First-principles data

crystal; space group; system; functional; net magnetic moment [μB/atom]
Cr2ZrCN2; I4mm; -3.6% biaxial strain in the (001) plane, other dimensions held; DFT (PBEsol); 0.51